Calculations on the transition state of nitrogen in-diffusion at the Si–Ti-terminated TiSi(210) surface (axes b < c < a, 1.0 N atoms/nm², between its most stable site on the surface and that up to 2.15 Å deep) with rev-vdW-DF2 yield a wavenumber ν̃ of the lower of two localised N modes across the path in a static lattice of 394 cm^-1 and a N vibrational frequency (higher of two transverse modes, frozen lattice) of 517 cm^-1.
With rev-vdW-DF2, we obtain for subsurface N interstitial in Si-terminated h-MoSi2(10-11) (N coverage 9.8 atoms/nm² (7 per cell), most weakly bound atom at its most stable subsurface site within 2.15 Å of the surface, the rest staying adsorbed) (remark: the layer reconstructs the surface, and other reconstructions may be lower; a whole plane shifted sideways, so it may depend on the slab's size) a frozen-host frequency of the lowest-lying of the three vibrational modes of the nitrogen atom of 381 cm^-1, a N local vibrational mode (LVM) frequency, middle of three, host frozen of 571 cm^-1 and a wavenumber ν̃ of the highest of three localised nitrogen vibrations in a static lattice of 694 cm^-1.
Calculations on the transition state for nitrogen diffusion into ferromagnetic nickel(111) (2.1 × 10¹⁴ N atoms/cm², between the preferred adsorption site and the preferred site up to 2.15 Å below the surface) with rev-vdW-DF2 yield a wavenumber ν̃ of the lower of two localised N modes across the path in a static lattice of 456 cm^-1 and a N vibrational frequency (higher of two transverse modes, frozen lattice) of 748 cm^-1.
With DFT (r2SCAN), we obtain for an added nitrogen atom in amorphous Ti35Al15N50 (in one cell, at the highest saddle of the easiest endless path, with nearby atoms Al 1.87, Ti 1.91, Ti 1.91, Ti 2.19 Å away) (remark: a learned potential made the glass; no mode is imaginary here, as the unstable one also moves the host) a N vib. freq. (lowest of 3, fixed host) of 304 cm^-1, a vibrational wavenumber of N in the frozen host (intermediate of three modes) of 604 cm^-1 and a wavenumber of the highest of three localised nitrogen modes in a rigid host of 744 cm^-1.